Calculated properties

crystal	space group	system	functional	result
Zr4TiTaN6	Amm2	+1% biaxial strain in the (100) plane	DFT-PBEsol	electronic density of states near the Fermi level (within about 0.4 eV) 0.325 states/eV per atom; total energy per atom referenced to zero strain 3.916 meV per atom; average in-plane normal stress (+ tensile, − compressive) 5.801 GPa
WY6O12	R-3	-1% uniaxial strain parallel to [0001]	DFT-r2SCAN	total energy per atom referenced to zero strain 1.027 meV per atom; σ_uniaxial (tensile > 0) -2.301 GPa
Li2MnSiTe4	I-42m	-	DFT-PBEsol	calculated band gap 0.4 eV
CdAg2SiS2Se2	C2	(001) plane strained biaxially by -1.6%	DFT-PBEsol	calculated E_g (direct) 0.715 eV